Calculated properties

| crystal | case | theory | remark | harmonic wave number of the lowest-energy mode in the band [cm^-1] | highest harmonic normal-mode frequency within the band [cm^-1] | vibrational wavenumber (harmonic, probing field normal to the surface) [cm^-1] | harmonic frequency for in-plane polarization [cm^-1] |
|---|---|---|---|---|---|---|---|
| α-cristobalite SiO2(101) with 4.9 single silanols per nm² | band of the O-H stretch of weakly hydrogen-bonded OH bonded to Si (the higher in wavenumber of 2 such; 2 modes per cell) at the reacting site before the step Hf-O-H* + ZrCl4 → Hf-O-ZrCl3* + HCl (earlier: HfCl4 binds at O-H and loses Cl as HCl, then H2O replaces the grafted group's Cl with OH, releasing HCl (three times)), 1.6 nm² cell | r²SCAN+rVV10 | such values missed their lab check in r2SCAN+rVV10 | 3747 | 3777 | 3750 | 3763 |